Simulation summary

At the DFT-PBEsol level, InTh$_2$H$_4$ (space group No. 140) (on the lattice of Th2AlH4) shows a density of states within about 0.4 eV of the Fermi level of 0.275 states/eV per atom, a shear modulus (Hill average) of 71.90 GPa, a Young's modulus (Hill average) of 180.5 GPa, an elastic constant C11 of 210.9 GPa, an elastic constant C12 of 80.93 GPa and an elastic constant C13 of 71.41 GPa.

According to DFT-r2SCAN, Co$_3$RuSi$_8$ (space group No. 166) (+2.4% biaxial strain in the (0001) plane) has a density of states within about 0.4 eV of the Fermi level of 0.377 states/eV per atom, an energy relative to the unstrained cell of 13.91 meV/atom and a mean in-plane stress, positive in tension of 6.206 GPa.

At the optB86b-vdW level, ReW$_3$S$_8$ (space group No. 187) shows a density of states within about 0.4 eV of the Fermi level of 0.248 states/eV per atom.

According to DFT-PBE, Cu$_6$SeS$_5$ (space group No. 156) has a density of states within about 0.4 eV of the Fermi level of 0.309 states/eV per atom.